Computed values

Crystal & Case & Theory & VBM depth below vacuum [eV] \\
\hline
ordered ZrSe$_{1.5}$S$_{0.5}$ & ultrathin sheet, with the lattice vectors of Pt$_2$Se$_3$S & PBEsol & 5.51 \\